DFT results

| crystal | space group | theory | remark | total magnetic moment per atom [μ_B/atom] |
|---|---|---|---|---|
| Ti8Co15Si8 | F-43m, No. 216 | r2SCAN | - | 0.42 |
| Hf2TiO6 | P2_1/c, No. 14 | r2SCAN0 | - | 0.00 |
| KAg2Au3 | Cmmm | LDA | - | 0.00 |
| TaV2C | Cmcm, No. 63 | r2SCAN | - | 0.00 |
| In4SnBi2Te | Cm, No. 8 | r2SCAN+rVV10 | - | 0.00 |
| ScZr2C2N | P-3m1, No. 164 | r2SCAN | - | 0.00 |
| Ti3B8O6N8 | P3, No. 143 | r2SCAN | - | 0.00 |
| Sc2Co3Al9 | C2/c | r2SCAN | - | 0.00 |
| CsPa3O2N4 | C2/c, No. 15 | r2SCAN+rVV10 | - | 0.00 |
| PbBiTe3 | R3m | r2SCAN+rVV10 | - | 0.00 |
| RuIr2Al2Si | P4mm, No. 99 | PBEsol | - | 0.00 |
| Ta2WAu | P4/mmm, No. 123 | r2SCAN | - | 0.00 |
| ordered Hf0.5Zr0.5NI0.5Br0.5 | Pm, No. 6 | HSEsol | - | 0.00 |
| Hf3NiPt2Sn3 | Imm2, No. 44 | r2SCAN | - | 0.00 |
| ordered Na6MgIn4GeSe2.5S9.5 | Pm, No. 6 | r2SCAN | - | 0.00 |
| YTiO2N | P2_12_12_1, No. 19 | r2SCAN | - | 0.00 |
| HfPt5Si | P4/mmm | r2SCAN | - | 0.00 |
| Sr4Zr2TiO8Se2 | Pc, No. 7 | r2SCAN | - | 0.00 |
| Rh5CuIn6 | P-3m1, No. 164 | r2SCAN+rVV10 | - | 0.00 |
| MgSc6C2O6 | Fm-3m, No. 225 | r2SCANh | - | 0.00 |
| Dy2Hf2O7 | Fd-3m, No. 227 | r2SCAN | 4f moments left out | 0.00 |
| PbIn4Te3 | I4/mcm, No. 140 | r2SCAN+rVV10 | - | 0.00 |
| Dy3InSe6 | Pnnm | r2SCAN | 4f moments left out | 0.00 |
| Ba2LuBO2N2 | C2/m | HSEsol | - | 0.00 |